Calculated properties

Within rev-vdW-DF2, an ordered monolayer of the thiol C7H8S (R-SH → RS* + ½ H2, R = benzyl) on clean iridium (111) surface (4.49 molecules/nm², 2 per cell) (remark: this kind of calculation missed its lab check) is found to have a monolayer thickness (from the uncoated surface's top atom to the molecules', not counting H) of 7.1 Å.

Within rev-vdW-DF2, an ordered monolayer of the sulfonic acid C10H5F17O3S (R-SO3H → RSO3* + H*, R = 1H,1H,2H,2H-perfluorodecyl, H* on a surface anion) on clean monoclinic ZrO2(001) (1.86 molecules/nm², 1 per cell) (remark: this kind of calculation missed its lab check; includes a rearrangement of the surface) is found to have a monolayer thickness (from the uncoated surface's top atom to the molecules', not counting H) of 9.6 Å.